Computed values

Crystal & Symmetry & Theory & Result \\
\hline
La$_3$TiO$_6$ & P-1 & r²SCAN+U & K$_0$ 126 GPa \\
Li$_2$B$_3$ON$_3$ & Pm & r²SCAN & computed energy gap 3.13 eV \\